Computed values

According to LDA, Sb_Se^0 (site 1 of 2) in Y6Ge2SbSe3 [P-1] (36 atoms per supercell) has a density of states within about 0.4 eV of the Fermi energy of 0.205 states/eV per atom. According to PBEsol, the (100) surface of NbNi2Si2 [I4/mmm] (3.6 Å film) has a work function of 4.6 eV.